HSEsol gives BaAuAgSnGe (C2) a volume per atom of 23.9 Å³ per atom.
MACE-MPA-0 (machine-learned potential) predicts that Ba2SbO6 (Fm-3m) (remark: without LO-TO splitting) has a highest-frequency Γ mode without LO–TO splitting of 586 cm⁻¹.
HSE06 predicts that SrAg6F8 (R-3) (ε_[1-100] = -3%, uniaxial) has a theoretical minimum vertical band gap of 2.403 eV.
r2SCAN predicts that Li2TlAsO4 (I-42m) has a conduction-band effective mass of 0.78 m_e.
r2SCAN predicts that SrAgLaIn (P4mm) (remark: doubtful) has a mean magnitude of the group velocity on the Fermi surface of 3.144 10⁵ m/s.
r2SCAN predicts that TiGeO4 (I-4m2) ((001)-plane biaxial strain: +2%) (remark: without LO-TO splitting) has a highest-frequency Γ mode without LO–TO splitting of 713 cm⁻¹.
r2SCAN+D3(BJ) predicts that In4SeS3 (Cm) ((100)-plane biaxial strain: +1%) has a lowest optical phonon frequency at Γ (imaginary shown as negative) of 45.92 cm⁻¹.
r2SCAN+rVV10 gives MnNiPdSe6 (P312) (remark: not the ground state) a formation energy of -0.43 eV/atom.
N12 gives BeCd3Se4 (I-42m) an elastic-constant Debye temperature TD of 232.8 K.
r2SCAN predicts that PdAg (C2/m) has a mass density of 11.12 g/cm³, a mean nearest-neighbor separation of 2.796 angstrom, an a of 9.374 angstrom, a b lattice parameter of 2.838 angstrom, a unit-cell edge length c of 4.891 angstrom and a β (conventional cell) of 100.3 °.
r2SCAN predicts that CdSc2Ag (P4/mmm) has a lowest optical phonon frequency at Γ (imaginary shown as negative) of 82.35 cm⁻¹.
PBEsol gives CdSn2O5 (Cmcm) (remark: doubtful) a static dielectric constant of 11.2.